crystal  space group  theory  remark  enthalpy of mixing ΔH_mix from the R-3m end members BaHfP2 and BaHfSb2 [meV/atom]
HfBaSbP  Cm, #8  r2SCAN+SOC  doubtful: it includes the strain energy of another functional's geometry  37.52